Computed values

With r2SCAN, we obtain for hexagonal Cu2 Gd1 Zn3 (space group #191) an interband contribution to ε2 at 3 eV of 7.3 and an interband contribution to ε2 at 5 eV of 7.8.
With r2SCAN+rVV10, we obtain for cubic Br6 Cs2 Hg1 Te1 (space group #225) an interband contribution to ε2 at 0.5 eV of 28, an interband contribution to ε2 at 0.75 eV of 22, an interband contribution to ε2 at 1 eV of 20, an interband contribution to ε2 at 1.25 eV of 20, an interband contribution to ε2 at 1.5 eV of 16 and an interband contribution to ε2 at 2 eV of 2.5.